Calculated properties

surface reaction SiH(CH3)3_ads → Si(CH3)3_ads + H_ads on single-crystal Ru(0001) by harmonic transition-state theory on RPBE//rev-vdW-DF2 (remark: it probably has a faster way to split; the saddle is mainly another motion than the bond's breaking; the reactant is unbound in this method, so this means little) => lg(k_fwd/s⁻¹) at 200 °C 12.9, lg(k_fwd/s⁻¹) at 300 °C 12.9, lg(k_fwd/s⁻¹) at 400 °C 12.9
SiI2CH3(ads) → CH3(ads) + SiI2(ads) on Mo(110) by harmonic transition-state theory on r2SCAN+rVV10//rev-vdW-DF2 (remark: the same calculation in rev-vdW-DF2 missed its lab check on barriers; a reactant or product has no intact minimum; further bonds break past the saddle) => lg(k_fwd/s⁻¹) at 200 °C 1.8, lg(k_fwd/s⁻¹) at 300 °C 3.6, lg(k_fwd/s⁻¹) at 400 °C 4.9